Calculated properties

Formula	System	Method	Remark	Thermochemical threshold energy at 0 K [eV]
gas-phase dissociative ionization e⁻ + nOctSH → CH3CH2CH2CH2CH2CH2CH2CH2S⁺ (rearranged) + H + 2 e⁻	parent molecule: 1-octanethiol	ωB97M-V//ωB97X-D3(BJ)	not checked against measurements	10.20
dissociative attachment process e + SiFBr2I → I⁻ + SiFBr2 in the gas phase	-	CCSD(T)//ωB97X-D3(BJ)	not checked against measurements	0.14
the gas-phase dissociative electron attachment e⁻ + Sn(SH)4 → Sn(SH)3⁻ + SH	-	B2GP-PLYP-D3(BJ)//ωB97X-D3(BJ)	not checked against measurements	-0.30
gas-phase dissociative electron attachment e⁻ + HMe-amd → CH3NCCH3 + NHMe⁻	parent molecule: N,N'-dimethylacetamidine	B2GP-PLYP-D3(BJ)//ωB97X-D3(BJ)	not checked against measurements	3.45
HfHCl⁺ + H + 2e⁻ channel in electron ionization of gaseous HfH2Cl	-	r²SCAN-D4//ωB97X-D3(BJ)	not checked against measurements	10.32
the gas-phase ion-pair formation e⁻ + Rh(allyl)(CO)3 → Rh(allyl)(CO)2⁻ + CO⁺ + e⁻	-	B2GP-PLYP-D3(BJ)//ωB97X-D3(BJ)	not checked against measurements	14.19
gas-phase dissociative electron attachment e⁻ + Ga(allyl)Me2 → Ga(allyl)Me + CH3⁻	-	B2GP-PLYP-D3(BJ)//ωB97X-D3(BJ)	not checked against measurements	3.18
breakup of a free Sb(CF3) molecule into atomic antimony and CF3⁻ on electron capture	-	r²SCAN-D4//ωB97X-D3(BJ)	not checked against measurements	0.46